DFT results

Calculations on the (100) surface of RbNa2TaSe4 (rubidium sodium tantalum selenide) in I-42m (11.3 Å thick film) with BEEF-vdW yield a conduction band minimum below the vacuum level of 4.0 eV.
With hybrid DFT (HSE06), we obtain for the (110) surface of BaPdZnSb2 (barium palladium zinc antimonide) in P4/nmm (9.5 Å thick film) (remark: doubtful: it includes the strain energy of another functional's geometry) a surface energy γ of 0.6 J/m^2.
Calculations on Co3NiIn12 intermetallic in Amm2 with DFT (r2SCAN) yield a formation energy from the elements of 0.0 eV atom⁻¹.
Calculations on RhCo2Ni3Al6 intermetallic in Amm2 with hybrid DFT (HSE06) yield an average DOS within approximately ±0.4 eV of the Fermi level of 0.301 states/eV per atom.